Simulation summary

DFT (LDA) gives polar o-ZrO2 co-doped with cation-site Ga (6.25%) and anion-site F (3.12%) (stress-free, one quasi-random Zr30Ga2O62F2 cell, uniform polarization reversal with oxygen crossing the cation planes, through Pbcm) (remark: not checked against measurements) a switching barrier Eb of 117.6 meV per formula unit, an energy of the switched state referenced to the as-built state, dopants staying on the same sites of 0.3 meV per formula unit and a Ps = ΔP/2 along the c axis of 69.7 μC/cm2.

LAK on r2SCAN geometries predicts that a Ga atom (with a share of the trapped electrons; neighbours O at 1.90, 1.91 and 1.99 Å; nearest metal In at 2.60 Å; 4.14 Å from the defect) at interstitial H (charge -1; as a hydroxyl; nearest metals In at 2.4 Å, In at 2.5 Å, In at 2.6 Å, Ga at 2.8 Å and In at 3.1 Å) in non-crystalline In-Ga oxide of metal composition In:Ga = 2:1 (remark: such values missed their lab check; a learned potential made the glass; the structure isn't a minimum in HSE06; it may ionize in a larger cell; metals trap two of the electrons, and in HSE06 such forms are almost never as stable as charge +1) has a quadrupole interaction constant C_Q of the ⁷¹Ga nucleus of 22.3 MHz and a ηQ of 0.77.

ωB97M-V//ωB97X-D3(BJ) predicts that the gas-phase dissociation tBu-amd⁺ (rearranged) → CH3C(N)NC(CH3)3⁺ (rearranged) + tBu (parent molecule: the neutral radical of the N,N'-di-tert-butylacetamidinato ligand) (remark: not checked against measurements) has a ΔE_diss(0 K) of 3.42 eV.

r2SCAN+rVV10 gives a Zr atom (bonded to 4 Cl, and to 3 N of the surface) of intact adsorbed ZrCl4 on AlN(0001) with NH2 (θ = 3/4) and NH3 (θ = 1/4) coadsorbed on separate top-layer Al atoms (coverage 1.00 per nm²) (remark: the slab has an unscreened polarization field) a shortest Zr–Cl bond length of 2.48 angstrom, a max. Zr-Cl bond distance of 2.55 angstrom, a shortest Zr–N bond length to the surface of 2.27 angstrom, a maximum Zr–N bond distance to the substrate of 2.42 angstrom and a height above the topmost non-hydrogen atom of the adsorbate-free surface of 1.7 angstrom.

RPBE//rev-vdW-DF2 predicts that the reaction MoCp(CO)3* → Mo(CO)3* + (Cp)* on Mo(110) (remark: this method puts whole depositions too far uphill) has a reaction energy E_rxn, non-interacting separate adsorbates of 0.68 eV.

HSE06 on r2SCAN geometries predicts that a Zn atom (bonded to 4 O at 1.83 to 2.30 Å) in amorphous oxide with a metal composition of In:Ga:Zn = 1:1:2 (defect-free, quenched sample 6) (remark: such values missed their lab check; a learned potential made the glass) has a ⁶⁷Zn quadrupolar coupling constant C_Q of 42.8 MHz.

DFT-r2SCAN predicts that a Ti atom (bonded to 5 N at 2.00 to 2.12 Å and 1 O at 2.18 Å; bonded to the added O; 2.1 Å into the electrode from the electrode's outer plane) at O on N's site (4.2 Å into the electrode from the electrode's outer plane) in a stack of monoclinic HfO2(010) between TiN(001) electrodes with 3.7 more O per nm² (remark: one small model of the interface) has a Ti Bader charge (ground state) of 1.88 e.

HSE06 ΔSCF on r2SCAN geometries predicts that the indium-sulfur pair (InSi–SSi) in diamond cubic Si in Fd-3m (charge +1, atom: Si with 3 Si at 2.35 to 2.37 Å and 1 S at 2.36 Å, 2.4 Å from the defect) (remark: such values missed their lab check; one k-point can split like atoms by about 0.3 eV; the frozen core may make Si's shifts 10 to 20% too large) has a change in silicon 2p binding energy from its perfect-crystal value of 1.38 eV.

HSE06 on r2SCAN geometries predicts that an O atom (bonded to 1 In and 3 Zn; 3.20 Å from the defect) at interstitial H (charge -1; as H on metal; nearest metals Zn at 1.6 Å, Zn at 1.7 Å, Zn at 2.4 Å, Zn at 2.6 Å and Zn at 3.1 Å) in non-crystalline In-Zn oxide of metal composition In:Zn = 1:5 (remark: such values missed their lab check; a learned potential made the glass; usually not the lowest form at this charge) has a ¹⁷O C_Q of -2.47 MHz.

transition-state theory on ωB97M-V//r2SCAN+rVV10 predicts that tricarbonyl(2,3-dimethylbutadiene)ruthenium adsorbed on a full inhibitor layer of acetic acid (bound by AcOH + OH* → C2H3O2* + H2O; 3.4 per nm²) on amorphous SiO2 surface with an OH density of 4.1 nm⁻² (1.45 nm² cell, gas at 10 Pa) (remark: not checked against measurements; one patch of a glass that a learned potential made; the slab has a lower form; with estimated vibrations) has a log10(equilibrium coverage) of the molecularly adsorbed species at 250 °C, as a fraction of sites and with reactions neglected of -7.3.

rev-vdW-DF2 gives C2H5* on Al/Ni-terminated NiAl(110) (remark: this method missed its lab check) a ΔE_form (ref. CH4(g) and H2(g)) of 1.50 eV.

a collision-limit estimate on r2SCAN-D4//PBE0-D3(BJ) gives the gas-phase reaction HfCl3(Me-amd) → HfCl3 + Me-amd (Me-amd: N,N'-dimethylacetamidinato) (remark: not checked against measurements) a log10(k∞,max/s⁻¹) at 200 °C of -32.7, a log10(k∞,max/s⁻¹) at 300 °C of -23.7 and a log10(k∞,max/s⁻¹) at 400 °C of -17.4.

RPBE//rev-vdW-DF2 predicts that H/β-Mo2N(001) (atomic adlayer, Mo/N-terminated substrate) (1.08 nm² cell) (remark: not checked against measurements; at best metastable in rev-vdW-DF2) has a mean energy of formation per adsorbate from H2(g) at 16.7 per nm² of -0.03 eV, a mean energy of formation per adsorbate from H2(g) at 20.4 per nm² of 0.04 eV, a mean energy of formation per adsorbate from H2(g) at 22.2 per nm² of 0.08 eV and a mean energy of formation per adsorbate from H2(g) at 23.1 per nm² of 0.11 eV.

rev-vdW-DF2 predicts that Si3H8 adsorbed on Si-terminated tetragonal WSi2(112) has a ΔE_ZPE,ads of 0.01 eV, a net Bader charge of the adsorbate of -0.05 e, a Δφ on adsorption at 1.24 nm² per adsorbate of -0.06 eV and a maximum harmonic vibrational wavenumber of the adsorbate of 2147 1/cm.

CCSD(T)//PBE0-D3(BJ) predicts that the gas-phase reaction MoCp(CO)2(NO) → MoCp(CO)2 + NO (remark: not checked against measurements; a ground state's spin is unsure) has a DH_298 (bond dissociation enthalpy) of 350.1 kJ mol⁻¹.

DLPNO-CCSD(T)/CBS//B3LYP-D4 plus ωB97M-V/SMD solvation predicts that the acid-hydrolytic rupture of the Si–N linkage of Si(NH2)F2-NH2 (a molecular model of silicon nitride) by H3O⁺ in aqueous media (3 further explicit waters, etchant at 1 mol/L, associative path) (remark: this method missed its lab check; the change with temperature is unreliable; another path, with a much lower barrier, may be taken instead; ωB97M-V's Si-N barriers are far below those from measured etch rates) has a log10 k (Eyring, per bond, k in s⁻¹, 80 °C, 1 M etchant) of 3.6 and a log10 k (Eyring, per bond, k in s⁻¹, 160 °C, 1 M etchant) of 5.2.